First-principles data

* N vacancy near the interface of SiO2 on Si3N4 (model 2), within a-Si₃N₄, 2.2 Å beyond interface 2, first shell of 3 Si: TASK (remark: one site in one model; shallow levels aren't counted; the defect moves or rebonds away from this site) q(EF = E_VBM), a-Si₃N₄ 3 e, stable charge state at the CBM of amorphous Si₃N₄ -3 e
* nitrogen vacancy (V_N) close to the interface between amorphous Al₂O₃ and amorphous Si₃N₄, within a-Si₃N₄, 5.2 Å beyond interface 2, first shell of 3 Si: HSE06 (remark: one site in one model; shallow levels aren't counted; the defect moves or rebonds away from this site; its rebonding leaves an atom further out short of a bond) q(EF = E_VBM), a-Si₃N₄ 3 e, stable charge state at the CBM of amorphous Si₃N₄ -3 e